Calculated properties

## KGaGeO4 [I-4], -1% uniaxial deformation along [110]
DFT (r2SCAN) results
lattice constant c: 22.76 Å
density: 3.550 g/cm³
mean distance to the nearest neighbour: 1.881 Å
shortest distance from Ge to its first shell of neighbours: 1.720 Å
longest distance from Ge to its first shell of neighbours: 1.804 Å
mean transverse strain: 0.366 %